Calculated properties

## B20 CoSi in P213
r2SCAN+rVV10 results
ρ: 6.90 g/cm3
decomposition energy (negative if stable): -111 meV/atom
cohesive energy per atom: 5.41 eV per atom
density of states at the Fermi level: 0.14 per eV per atom
observed: density = 6.58 g/cm³

## Sr3CaMn2O8 in P4mm
r2SCAN results
ρ: 5.16 g/cm3
decomposition energy (negative if stable): 14 meV/atom
cohesive energy per atom: 5.39 eV per atom

## Ti$_{2}$Sn in P6$_{3}$/mmc, No. 194
PBEsol results
ρ: 6.71 g/cm3
decomposition energy (negative if stable): 10 meV/atom
density of states at the Fermi level: 0.32 per eV per atom

## CaCdSe$_{2}$ in P$\bar{4}$m2, No. 115
r2SCAN+rVV10 results
ρ: 4.09 g/cm3
decomposition energy (negative if stable): 204 meV/atom
cohesive energy per atom: 3.56 eV per atom

## KTl4Se2I in I4/mcm
r2SCAN+rVV10 results
ρ: 7.48 g/cm3
decomposition energy (negative if stable): 19 meV/atom
cohesive energy per atom: 2.87 eV per atom

## ordered VTe$_{0.0625}$Se$_{0.9375}$ in Fmm2, No. 42
r2SCAN results
ρ: 5.89 g/cm3
decomposition energy (negative if stable): 12 meV/atom
cohesive energy per atom: 4.61 eV per atom

## Sc4IrIn3 in P4/mmm
PBEsol results
ρ: 7.34 g/cm3
decomposition energy (negative if stable): 5 meV/atom
density of states at the Fermi level: 0.61 per eV per atom

## Bi$_{2}$TiO$_{5}$ in Cmc2$_{1}$, No. 36
r2SCAN results
ρ: 7.30 g/cm3
decomposition energy (negative if stable): 13 meV/atom
cohesive energy per atom: 4.98 eV per atom